DFT results

Calculations on [VO2Cl(H2O)3](aq) + H⁺(aq) + Cl⁻(aq) = [VOCl2(OH)(H2O)2](aq) + H2O with PBE0-D3(BJ)/SMD//B3LYP-D4 with 12 explicit outer waters (remark: not checked against measurements, and ωB97M-V/SMD's mean absolute error on binding constants is 1.8 log units; a species may have a lower form) yield a log K_eq at 25 °C of -3.3.
Calculations on an isolated Ag⁰–La⁰ atom pair (most stable electronic state found, E = 0 for the dissociated atoms) with scalar-relativistic ωB97M-V (remark: not checked against measurements) yield an interatomic potential energy U(r) at r = 0.35 Å of 9567.6 eV, an interatomic potential energy U(r) at r = 0.4 Å of 6668.4 eV, an interatomic potential energy U(r) at r = 0.45 Å of 4797.9 eV, an interatomic potential energy U(r) at r = 0.5 Å of 3529.9 eV, an interatomic potential energy U(r) at r = 0.6 Å of 1961.7 eV and an interatomic potential energy U(r) at r = 0.7 Å of 1142.5 eV.